Crystal  Symmetry  System  Method  Remark  Result
TlBiOSe  P4/mmm, tetragonal  -  r²SCAN  doubtful  density of states within about 0.2 eV of the Fermi level 0.635 states/eV per atom; mean Fermi velocity 4.469 10⁵ m/s
Co2NiCu  R3m, rhombohedral  -  LDA  -  density of states within about 0.2 eV of the Fermi level 0.876 states/eV per atom; mean Fermi velocity 3.281 10⁵ m/s; spin polarisation near the Fermi level -59.98 %; largest spin moment on one atom 1.644 μB
Ag3CuNi2Sn2  Pm, monoclinic  -  r²SCAN  -  density of states within about 0.2 eV of the Fermi level 0.407 states/eV per atom
VRuSi  P31m, trigonal  at the lattice parameters of WRuSi  LDA  doubtful: the average over energy may be far from the value at the Fermi level itself, and can even change the other way  density of states within about 0.2 eV of the Fermi level 1.083 states/eV per atom
TaWMo2C4  P-6m2, hexagonal  [1-100] axis strained uniaxially by +3%  AM05  -  density of states within about 0.2 eV of the Fermi level 0.305 states/eV per atom
SrRuO3  Cmcm, orthorhombic  -  r²SCAN  -  density of states within about 0.2 eV of the Fermi level 0.590 states/eV per atom; energy relative to the I4/mcm structure 87.76 meV/atom
PbSiCSn  Pmm2  on the lattice of GeSiCSn  PBE+SOC  -  density of states within about 0.2 eV of the Fermi level 0.255 states/eV per atom; mean Fermi velocity 8.478 10⁵ m/s
Li6CdZn  R-3m, rhombohedral  -3.6% equibiaxial strain in (0001)  GGA-PBEsol  -  density of states within about 0.2 eV of the Fermi level 0.411 states/eV per atom; energy relative to the unstrained cell 8.736 meV/atom; mean in-plane stress, positive in tension -2.284 GPa